Simulation summary

## WMo3Se4Te4 [Pm]
rev-vdW-DF2 results
minimum first-shell distance around W: 2.546 angstrom
largest W–ligand distance in the first coordination shell: 2.730 angstrom

## Ti2WN3 [Immm]
SevenNet-l3i5 (machine-learned potential) results
ΔE$_f$: -1.14 eV/atom